First-principles data

Compound  System  Method  Remark  Result
a-SiO2 with an OH site density of 4.1 sites/nm²  reaction O-H* + Ru(EtCp)2 → O-Ru(EtCp)* + EtCpH (Ru(EtCp)2 = bis(ethylcyclopentadienyl)ruthenium) at a full inhibitor layer of CF3COOH (bound by CF3COOH + OH* → C2O2F3* + H2O; 3.4 per nm²), less one molecule per cell,, 1.45 nm² cell, gas at 10 Pa  transition-state theory on optB88-vdW//r²SCAN+rVV10  not checked against measurements; an unconfirmed saddle; one patch of a glass that a learned potential made; the separated products may be too high; the slab has a lower form; with estimated vibrations  log10 of the net rate per site in s⁻¹ at 150 °C, for this reaction in the absence of competing ones -20.1; log10 of the net rate per site in s⁻¹ at 250 °C, for this reaction in the absence of competing ones -16.9; log10 of the net rate per site in s⁻¹ at 350 °C, for this reaction in the absence of competing ones -14.7
amorphous Si3N4, surface groups: 4.3 NH2/nm² + 4.3 NH/nm²  reaction [C6H5S]* + Mo(CO)6 → [C6H5S]Mo(CO)5* + CO at a full inhibitor layer of benzenethiol (bound by PhSH + NH2* → C6H5S* + NH3; 3.4 per nm²), 1.16 nm² cell, gas at 10 Pa  transition-state theory on ωB97M-V//r²SCAN+rVV10  not checked against measurements; an unconfirmed saddle; its edge-sharing tetrahedra may be unusually reactive; one patch of a glass that a learned potential made; the separated products may be too high; the slab has a lower form; with estimated vibrations  log10 of the net rate per site in s⁻¹ at 150 °C, for this reaction in the absence of competing ones -27.5; log10 of the net rate per site in s⁻¹ at 250 °C, for this reaction in the absence of competing ones -22.3; log10 of the net rate per site in s⁻¹ at 350 °C, for this reaction in the absence of competing ones -18.7
a-Al2O3 with an OH site density of 7.2 sites/nm²  reaction O-H* + MoO2Cl2 → O-MoO2Cl* + HCl at a full inhibitor layer of acetic acid (bound by AcOH + OH* → C2H3O2* + H2O; 5.4 per nm²), less one molecule per cell,, 1.11 nm² cell, gas at 10 Pa  transition-state theory on r²SCAN+rVV10  not checked against measurements; one patch of a glass that a learned potential made; the reference layer relaxed to a lower form; the slab has a lower form; with estimated vibrations  log10 of the net rate per site in s⁻¹ at 250 °C, for this reaction in the absence of competing ones -3.1; log10 of the net rate per site in s⁻¹ at 400 °C, for this reaction in the absence of competing ones -2.6; log10 of the net rate per site in s⁻¹ at 550 °C, for this reaction in the absence of competing ones -2.2
pristine W(110)  reaction [C5H7O2]* + Hf(NMe2)4 → NMe2* + [C5H7O2]Hf(NMe2)3* (Hf(NMe2)4 = tetrakis(dimethylamido)hafnium) at a full inhibitor layer of acetylacetone (enol) (bound by Hacac → C5H7O2* + ½ H2; 2.7 per nm²), 1.48 nm² cell, gas at 10 Pa  transition-state theory on r²SCAN+rVV10  not checked against measurements; from a constrained structure, not a true saddle; the final products' energy is unknown; with estimated vibrations  log10 of the net rate per site in s⁻¹ at 150 °C, for this reaction in the absence of competing ones -33.9; log10 of the net rate per site in s⁻¹ at 250 °C, for this reaction in the absence of competing ones -28.7; log10 of the net rate per site in s⁻¹ at 350 °C, for this reaction in the absence of competing ones -25.2
pristine Ru(0001)  reaction Ru(dmbd)(CO)3 → C9H9O3Ru* + H* (by C-H scission; Ru(dmbd)(CO)3 = tricarbonyl(2,3-dimethylbutadiene)ruthenium) at a full inhibitor layer of butanal (bound by butanal → C4H7O* + ½ H2; 3.8 per nm²), less one molecule per cell,, 1.57 nm² cell, gas at 10 Pa  transition-state theory on r²SCAN+rVV10  not checked against measurements; assumes that the H is carried off; with estimated vibrations  log10 of the net rate per site in s⁻¹ at 150 °C, for this reaction in the absence of competing ones -2.7; log10 of the net rate per site in s⁻¹ at 250 °C, for this reaction in the absence of competing ones -2.7; log10 of the net rate per site in s⁻¹ at 350 °C, for this reaction in the absence of competing ones -2.7
a-HfO2 with an OH site density of 6.7 sites/nm²  reaction Hf(NMe2)4 → HfC8H24N4(H)* (in which the surface's O-H bond parts, with what it took from the surface in brackets; Hf(NMe2)4 = tetrakis(dimethylamido)hafnium) at a full inhibitor layer of hexanethiol (bound by HexSH + OH* → C6H13S* + H2O; 4.2 per nm²), less one molecule per cell,, 1.19 nm² cell, gas at 10 Pa  transition-state theory on HSE06-D3(BJ)//r²SCAN+rVV10  not checked against measurements; from a constrained structure, not a true saddle; one patch of a glass that a learned potential made; the product can fall back, so it assumes a further step that takes 1 s; the reference layer relaxed to a lower form; the top may be a constrained point on the way into the layer; with estimated vibrations  log10 of the net rate per site in s⁻¹ at 150 °C, for this reaction in the absence of competing ones -10.2; log10 of the net rate per site in s⁻¹ at 250 °C, for this reaction in the absence of competing ones -12.2; log10 of the net rate per site in s⁻¹ at 350 °C, for this reaction in the absence of competing ones -13.6